Compound & Space group & Case & Method & Remark & Result \\
\hline
ordered TiPtGe0.75Si0.25 & R3m & substitutional Cu impurity at the Pt site (site 4 of 4), 1 out of 12 & HSE06 & doubtful: the cells may be in different spin or electronic states, so their differences needn't come from the stated change & calculated widest band gap in the vicinity of the Fermi level 1.029 eV; total spin moment per cell 0.500 μB; maximum atom-resolved spin moment 0.102 μB \\
AuSn3Sb & P21/c & (001) surface, 5.9 Å film & r²SCAN & doubtful & electronic density of states near the Fermi level (within about 0.2 eV) 0.492 states/eV per atom \\